DFT results

An O atom (bonded to 2 In and 1 Ga; 2.82 Å from the defect) at an O vacancy holding one H (charge -1; as H on metal; the missing O was bonded to 2 In, 1 Ga and 1 Zn; nearest metals In at 1.7 Å, Zn at 2.2 Å, Ga at 2.3 Å, In at 3.1 Å and Ga at 3.4 Å) in amorphous indium gallium zinc oxide with an atomic ratio of In:Ga:Zn = 2:3:1 was studied in LAK on r2SCAN geometries (remark: such values missed their lab check; a learned potential made the glass; it may ionize in a larger cell; metals trap two of the electrons, and in HSE06 such forms are almost never as stable as charge +1; the sign means little, as η is near 1), where its quadrupole coupling C_Q of ¹⁷O equals -4.60 MHz.
An O atom (bonded to 1 In, 1 Ga and 2 Zn; 2.74 Å from the defect) at interstitial H (charge -1; as H on metal; nearest metals Ga at 1.8 Å, In at 1.9 Å, Ga at 3.1 Å, Ga at 3.3 Å and Ga at 3.3 Å) in amorphous indium gallium zinc oxide with an atomic ratio of In:Ga:Zn = 1:3:2 was studied in LAK on r2SCAN geometries (remark: such values missed their lab check; a learned potential made the glass; usually not the lowest form at this charge; includes a lasting rearrangement of the glass), where its quadrupole coupling C_Q of ¹⁷O equals -1.78 MHz.
Within r²SCAN, an O atom (bonded to 1 Ga and 2 Zn; 3.80 Å from the defect) at interstitial H (charge +1; as a hydroxyl; nearest metals Zn at 2.4 Å, Zn at 2.4 Å, Zn at 2.6 Å, Ga at 2.7 Å and Zn at 2.7 Å) in gallium zinc oxide (amorphous, 1 Ga per 1 Zn) (remark: such values missed their lab check; a learned potential made the glass; includes a lasting rearrangement of the glass) is found to have a quadrupole coupling C_Q of ¹⁷O of 4.74 MHz and a field-gradient asymmetry η of 0.38.
Within r²SCAN, an O atom (bonded to 2 Ga and 1 Zn; 3.09 Å from the defect) at an O vacancy (charge 0; the missing O was bonded to 2 Ga and 2 Zn; nearest metals Ga at 1.6 Å, Ga at 1.8 Å, Zn at 2.5 Å, Zn at 2.6 Å and Zn at 2.8 Å) in gallium zinc oxide (amorphous, 2 Ga per 1 Zn) (remark: such values missed their lab check; a learned potential made the glass) is found to have a quadrupole coupling C_Q of ¹⁷O of 5.75 MHz and a field-gradient asymmetry η of 0.24.
Within LAK on r2SCAN geometries, an O atom (bonded to 2 Ga and 1 Zn; 3.05 Å from the defect) at an O vacancy holding one H (charge +1; as H on metal; the missing O was bonded to 1 Ga and 2 Zn; nearest metals Ga at 1.7 Å, Zn at 1.9 Å, Zn at 3.3 Å, Zn at 3.3 Å and Ga at 3.3 Å) in amorphous Ga-Zn oxide (Ga:Zn = 1:2) (remark: such values missed their lab check; a learned potential made the glass) is found to have a quadrupole coupling C_Q of ¹⁷O of 5.06 MHz.
Within HSE06 on r2SCAN geometries, an O atom (bonded to 3 In and 1 Ga at 1.86 to 2.44 Å) in amorphous indium gallium zinc oxide with an atomic ratio of In:Ga:Zn = 4:1:1 (quenched sample no. 7, free of defects) (remark: such values missed their lab check; a learned potential made the glass) is found to have a quadrupole coupling C_Q of ¹⁷O of -2.73 MHz.
Within r²SCAN, an O atom (bonded to 2 Ga and 1 Zn at 1.78 to 2.01 Å) in gallium zinc oxide (amorphous, 5 Ga per 1 Zn) (quenched sample no. 4, free of defects) (remark: such values missed their lab check; a learned potential made the glass) is found to have a quadrupole coupling C_Q of ¹⁷O of 4.38 MHz and a field-gradient asymmetry η of 0.72.
An O atom (bonded to 3 Ga; 3.11 Å from the defect) at interstitial H (charge -1; as a hydroxyl; nearest metals Ga at 2.5 Å, Ga at 2.5 Å, Ga at 2.8 Å, Ga at 2.9 Å and Ga at 3.1 Å) in amorphous Ga2O3 was studied in LAK on r2SCAN geometries (remark: such values missed their lab check; a learned potential made the glass; metals trap two of the electrons), where its quadrupole coupling C_Q of ¹⁷O equals 4.79 MHz.
Within r²SCAN, an O atom (bonded to 3 Ga; 2.61 Å from the defect) at an O vacancy holding one H (charge +1; as H on metal; the missing O was bonded to 3 Ga; nearest metals Ga at 1.8 Å, Ga at 1.9 Å, Ga at 2.2 Å, Ga at 3.6 Å and Ga at 3.8 Å) in indium gallium oxide (amorphous, 1 In per 5 Ga) (remark: such values missed their lab check; a learned potential made the glass) is found to have a quadrupole coupling C_Q of ¹⁷O of 5.28 MHz and a field-gradient asymmetry η of 0.50.
Within HSE06 on r2SCAN geometries, an O atom (bonded to 1 In, 1 Ga and 2 Zn; 3.47 Å from the defect) at an O vacancy (charge +2; the missing O was bonded to 1 Ga and 2 Zn; nearest metals Zn at 2.4 Å, Zn at 2.5 Å, Ga at 3.0 Å, Zn at 3.1 Å and Ga at 3.3 Å) in amorphous In-Ga-Zn oxide (In:Ga:Zn = 1:1:2) (remark: such values missed their lab check; a learned potential made the glass) is found to have a quadrupole coupling C_Q of ¹⁷O of -2.53 MHz.
Within r²SCAN, an O atom (bonded to 2 Ga at 1.79 to 1.87 Å) in amorphous indium gallium zinc oxide with an atomic ratio of In:Ga:Zn = 1:2:1 (quenched sample no. 5, free of defects) (remark: such values missed their lab check; a learned potential made the glass) is found to have a quadrupole coupling C_Q of ¹⁷O of -5.40 MHz and a field-gradient asymmetry η of 0.81.
An O atom (bonded to 2 In and 2 Zn; 2.65 Å from the defect) at an O vacancy (charge +2; the missing O was bonded to 1 In and 3 Zn; nearest metals Zn at 1.7 Å, Zn at 1.9 Å, Zn at 2.5 Å, In at 2.7 Å and Zn at 3.3 Å) in amorphous In-Zn oxide (In:Zn = 1:5) was studied in HSE06 on r2SCAN geometries (remark: such values missed their lab check; a learned potential made the glass; includes a lasting rearrangement of the glass), where its quadrupole coupling C_Q of ¹⁷O equals 1.88 MHz.
An O atom (bonded to 2 In and 1 Zn; 3.69 Å from the defect) at interstitial H (charge -1; as a hydroxyl; nearest metals Ga at 2.3 Å, Zn at 2.6 Å, Ga at 2.6 Å, In at 2.8 Å and In at 2.8 Å) in amorphous indium gallium zinc oxide with an atomic ratio of In:Ga:Zn = 2:1:3 was studied in HSE06 on r2SCAN geometries (remark: such values missed their lab check; a learned potential made the glass; metals trap two of the electrons, and in HSE06 such forms are almost never as stable as charge +1; includes a lasting rearrangement of the glass), where its quadrupole coupling C_Q of ¹⁷O equals 4.55 MHz.
Within r²SCAN, an O atom (bonded to 1 In and 2 Ga at 1.83 to 2.16 Å) in amorphous In-Ga oxide (In:Ga = 1:2) (defect-free, quenched sample 7) (remark: such values missed their lab check; a learned potential made the glass) is found to have a quadrupole coupling C_Q of ¹⁷O of 4.17 MHz and a field-gradient asymmetry η of 0.25.
An O atom (bonded to 1 In, 1 Ga and 1 Zn; 2.61 Å from the defect) at an O vacancy (charge +2; the missing O was bonded to 1 In, 2 Ga and 1 Zn; nearest metals In at 2.3 Å, Zn at 2.4 Å, Ga at 2.6 Å, Ga at 2.7 Å and Ga at 3.1 Å) in amorphous indium gallium zinc oxide with an atomic ratio of In:Ga:Zn = 3:2:1 was studied in HSE06 on r2SCAN geometries (remark: such values missed their lab check; a learned potential made the glass), where its quadrupole coupling C_Q of ¹⁷O equals 2.89 MHz.
An O atom (bonded to 1 In and 2 Ga; 3.21 Å from the defect) at interstitial H (charge -1; as a hydroxyl; nearest metals Ga at 2.4 Å, Zn at 2.5 Å, In at 2.6 Å, In at 2.8 Å and In at 2.9 Å) in amorphous indium gallium zinc oxide with an atomic ratio of In:Ga:Zn = 3:1:1 was studied in LAK on r2SCAN geometries (remark: such values missed their lab check; a learned potential made the glass; it may ionize in a larger cell; metals trap two of the electrons, and in HSE06 such forms are almost never as stable as charge +1; includes a lasting rearrangement of the glass), where its quadrupole coupling C_Q of ¹⁷O equals 4.28 MHz.